Calculated properties

Fe2Ni3Al3 (space group Amm2, no. 38) by PBEsol (remark: doubtful: the cell and its end members may not have kept one structure) → Fe5Al3–Ni5Al3 mixing energy (Cmmm endmembers as reference) 7.094 meV atom⁻¹